Computed values

Rh2MnTi in P4/mmm, (110) surface plane, film thickness 4.3 Å; SevenNet-l3i5 (machine-learned potential); E_surf 1.43 J m-2
AlPtRhMn in F-43m, (110) surface plane, film thickness 4.3 Å; WC; net magnetization 1.12 μB/atom